With OFR2, we obtain for orthorhombic GaAl3N3As (Amm2, No. 38) a D(E) averaged from about 0.2 eV below to about 0.2 eV above E_F of 0.082 states/eV per atom. Calculations on hexagonal TaWCN (P-6m2, No. 187) with TPSS yield a D(E) averaged from about 0.2 eV below to about 0.2 eV above E_F of 0.176 states/eV per atom. With r2SCAN meta-GGA, we obtain for CuSnPTe (R3m) (on the lattice of CuSnAsTe) a D(E) averaged from about 0.2 eV below to about 0.2 eV above E_F of 0.242 states/eV per atom and a ⟨v_F⟩ of 3.846 10⁵ m/s. Calculations on HfPd2 (P6/mmm) with DFT-LDA yield a D(E) averaged from about 0.2 eV below to about 0.2 eV above E_F of 0.813 states/eV per atom and a ⟨v_F⟩ of 5.177 10⁵ m/s.